Computed values

a collision-limit estimate on CCSD(T)//PBE0-D3(BJ) gives the gas-phase reaction TiCl3(acac) → TiCl3 + acac (acac: acetylacetonato) (remark: not checked against measurements) a log10 of an upper bound on the high-pressure rate constant in s⁻¹ at 200 °C of -21.2, a log10 of an upper bound on the high-pressure rate constant in s⁻¹ at 300 °C of -13.9 and a log10 of an upper bound on the high-pressure rate constant in s⁻¹ at 400 °C of -8.8.
HISS + one-dimensional multiphonon theory with HSE06 coupling gives W at the Hf position in monoclinic HfO2 (net magnetization 0 μB (q = +2), 1 μB (q = +1)) (remark: other routes probably dominate; such values missed their lab check badly, and real capture can be far faster) a direct MPE electron capture cross section at 300 K (initial charge +2) of 1.1e-24 cm².
HSE06-D3(BJ)//r2SCAN+rVV10 gives the reaction [CH3O3S]* + MoCl5 → Cl* + [CH3O3S]MoCl4 at a full inhibitor layer of methanesulfonic acid (bound by MeSO3H + OH* → CH3SO3* + H2O; 3.4 per nm²), less one molecule per cell, on amorphous SiO2 with 4.1×10¹⁴ OH/cm² (cell footprint 1.45 nm²) (remark: not checked against measurements; one patch of a glass that a learned potential made; the slab has a lower form) an adsorbed-product state energy with respect to the isolated reactants of -0.30 eV and a reaction energy including product desorption, relative to the separated reactants of 0.42 eV.
PBE0-D3(BJ)//ωB97X-D3(BJ) predicts that gas-phase dissociative attachment (e + Ge(SiH3)2 → SiH3 + Ge(SiH3)⁻) (remark: not checked against measurements) has a thermodynamic threshold energy at 0 K of 0.78 eV.